When SrAg2SeTe in P3m1, No. 156 is calculated with HSE06 hybrid DFT, the cell volume per atom is 27.3 Å3/atom.